DFT results

* Pt(MeCp)Me3 adsorbed on bare θ-TaN(0001), ending in Ta, undissociated, 1.12 molecules/nm²: rev-vdW-DF2 (remark: partly dissociated, with a bond stretched by over 18%; the surface is metastable, as it has a lower form; at best metastable, as a reacted form is lower in r2SCAN+rVV10) shortest adsorbate–surface Pt–Ta distance 2.56 Å